First-principles data

Compound & Theory & Nb-C distance (new bond in the first product) [Å] & Nb-C Mayer bond order (new bond in the first product) & Hirshfeld charge on the Nb in the first product [e] & In-F distance (new bond in the second product) [Å] & In-F Mayer bond order (new bond in the second product) & Hirshfeld charge on the In in the second product [e] \\
\hline
gas-phase ligand exchange between NbF₅ and In(CH₃)₃ to form Nb(CH₃)F₄ and In(CH₃)₂F & ωB97X-D3(BJ) & 2.12 & 1.11 & 1.06 & 1.98 & 0.78 & 0.68 \\